Formula	Symmetry	Case	Method	Displacement of the In atom from the lattice site (charge +1) [Å]
rutile SnO2	P42/mnm	In on Sn's site	HSE	0.25